Simulation summary

Within r²SCAN+rVV10, MnNiP (space group P4/nmm) is found to have a density of 6.64 g/cm³, a cohesive energy of 4.61 eV/atom and a states at Fermi level of 0.445 per eV per atom.

LuOCl (space group R-3m) was studied in r²SCAN+rVV10, where its density equals 6.92 g/cm³.

KB2F7 (space group P-421m) was studied in PBE, where its density equals 2.15 g/cm³, its energy above competing phases equals 17 meV/atom and its cohesive energy equals 5.07 eV/atom.

the silver gold sulfide AgAuS (space group Cmcm) was studied in r²SCAN+rVV10, where its density equals 9.23 g/cm³ and its cohesive energy equals 3.45 eV/atom. In the lab, AgAuS (petrovskaite) shows a density of 9.44 g/cm³ (X-ray density).

Within r²SCAN+rVV10, the lithium gold iodide LiAuI2 (space group C2/m) is found to have a density of 6.22 g/cm³, an energy above competing phases of 93 meV/atom and a cohesive energy of 2.70 eV/atom.

Within PBE, Sb3AsO6 (space group R-3m) is found to have a density of 4.54 g/cm³, an energy above competing phases of 10 meV/atom and a cohesive energy of 4.24 eV/atom.

Ba3TiTe5 (space group P63/mcm) was studied in PBE, where its density equals 5.96 g/cm³, its energy above competing phases equals 75 meV/atom, its cohesive energy equals 3.93 eV/atom and its states at Fermi level equals 0.48 per eV per atom.

Within r²SCAN+rVV10, the potassium antimonide KSb (space group P2_1/c) is found to have a density of 3.56 g/cm³, an energy above competing phases of -42 meV/atom and a cohesive energy of 2.43 eV/atom. Measurements on KSb (P21/c) find a density of 3.52 g/cm³ (X-ray).

Within r²SCAN+D4, GeH4 (space group Imm2) is found to have a density of 2.21 g/cm³ and an energy above competing phases of 226 meV/atom.

ZrTiO4 (space group I-4m2) was studied in r2SCAN, where its density equals 4.37 g/cm³, its energy above competing phases equals 56 meV/atom and its cohesive energy equals 7.10 eV/atom. In experiments on ZrTiO4 (orthorhombic, Pbcn), the density is 5.15 g/cm³ (theoretical density from unit cell).

Within r²SCAN+rVV10, the magnesium indium gallium telluride MgInGaTe4 (space group R3m) is found to have a density of 5.30 g/cm³ and a cohesive energy of 3.07 eV/atom.

Heusler Co2HfSn (space group Fm-3m) was studied in PBE, where its density equals 11.24 g/cm³, its energy above competing phases equals -12 meV/atom, its cohesive energy equals 5.28 eV/atom and its states at Fermi level equals 0.21 per eV per atom. Experimentally, it has a density of 11.56 g/cm³ (AlCu2Mn type, X-ray density).

Within r2SCAN, LiThON (space group R-3m) is found to have a density of 8.11 g/cm³, an energy above competing phases of 39 meV/atom and a cohesive energy of 6.08 eV/atom.

the lithium aluminum phosphide Li6AlP3 (space group Cm) was studied in LAK, where its density equals 1.79 g/cm³ and its energy above competing phases equals 34 meV/atom.

the lanthanum tantalum ruthenium germanide LaTaRu4Ge3 (space group I4mm) was studied in r2SCAN, where its density equals 10.29 g/cm³, its cohesive energy equals 6.02 eV/atom and its states at Fermi level equals 0.47 per eV per atom.

hcp Ni (space group P6_3/mmc) was studied in PBE, where its density equals 8.93 g/cm³, its energy above competing phases equals 28 meV/atom, its cohesive energy equals 4.73 eV/atom and its states at Fermi level equals 2.24 per eV per atom. As measured, Ni (Fm-3m) has a cohesive energy of 4.458 eV per atom (298 K). As measured, Ni (α) has a density of 8.9 g/cm³ (293 K).

Within r²SCAN+rVV10, NbI3Br2 (space group P-1) is found to have a density of 4.94 g/cm³ and a cohesive energy of 3.06 eV/atom.

the titanium tungsten silicide Ti4WSi3 (space group P-6c2) (spin polarisation off) was studied in PBE, where its density equals 6.20 g/cm³, its cohesive energy equals 6.08 eV/atom and its states at Fermi level equals 0.75 per eV per atom.

ScNi2Zn3 intermetallic (space group P6/mmm) was studied in r2SCAN, where its density equals 6.94 g/cm³, its energy above competing phases equals 3 meV/atom, its cohesive energy equals 3.31 eV/atom and its states at Fermi level equals 0.71 per eV per atom.

Within PBE, the cesium thallium fluoride CsTl4F5 (space group Ama2) is found to have a density of 6.78 g/cm³, an energy above competing phases of 15 meV/atom and a cohesive energy of 3.35 eV/atom.

Within r2SCAN, Tl4GeTe3 (space group I4/mcm) (spin polarisation off) is found to have a density of 8.42 g/cm³, a cohesive energy of 2.60 eV/atom and a states at Fermi level of 0.01 per eV per atom.

Within r²SCAN+rVV10, Cs2FeCrS4 (space group C2) is found to have a density of 3.60 g/cm³, an energy above competing phases of 13 meV/atom and a cohesive energy of 3.98 eV/atom.

Within r2SCAN, the sodium lanthanum rhodium oxide NaLa2RhO6 (space group P2_1/c) is found to have a density of 6.27 g/cm³, an energy above competing phases of -10 meV/atom and a cohesive energy of 5.61 eV/atom.

Within r²SCAN+U, the scandium chromium oxide ScCrO2 (space group R-3m) is found to have a density of 4.03 g/cm³ and an energy above competing phases of 197 meV/atom.

Within r2SCAN, EuAlSiN3 (space group Cc) is found to have a density of 5.69 g/cm³, an energy above competing phases of -2 meV/atom and a cohesive energy of 5.60 eV/atom.

Y3BiTe6 (space group Pm) was studied in PBE, where its density equals 5.62 g/cm³, its energy above competing phases equals 42 meV/atom and its cohesive energy equals 4.06 eV/atom.

the barium iron oxide Ba4Fe2O7 (space group C2/m) was studied in r²SCAN+U, where its density equals 5.98 g/cm³ and its energy above competing phases equals 9 meV/atom.

the lithium iron fluoride LiFe2F6 (space group Cmmm) was studied in r²SCAN+U, where its density equals 3.77 g/cm³ and its energy above competing phases equals 13 meV/atom.

ZrTiAsTe (space group P3m1) was studied in r2SCAN, where its density equals 6.64 g/cm³, its energy above competing phases equals 123 meV/atom, its cohesive energy equals 4.85 eV/atom and its states at Fermi level equals 0.45 per eV per atom.

cubic BaOsO3 was studied in r2SCAN, where its density equals 9.54 g/cm³, its energy above competing phases equals 92 meV/atom, its cohesive energy equals 5.64 eV/atom and its states at Fermi level equals 0.31 per eV per atom.

elpasolite K2NaFeF6 was studied in r²SCAN+U, where its density equals 3.16 g/cm³.

the bismuth titanium oxide Bi2Ti4O11 (space group C2/m) was studied in r2SCAN, where its density equals 6.29 g/cm³, its energy above competing phases equals -2 meV/atom and its cohesive energy equals 5.96 eV/atom. When Bi2Ti4O11 (C2/c) is measured, the density is 6.1 g/cm³ (single crystal, pycnometric).